DFT results

- amorphous HfO2 with 10.0 HCl nm⁻² adsorbed on the clean surface, 1.20 nm² cell: r²SCAN+rVV10 (remark: a rebuilt layer, which a real surface needn't reach; from a provisional projection; one patch of a glass that a learned potential made) ⟨ICOHP⟩ of intact O–Hf back bonds, before modification, surface O sites taking up 1 added H -5.04 eV, post-modification mean ICOHP of surviving back bonds to Hf at surface O bonded to 1 added H -3.47 eV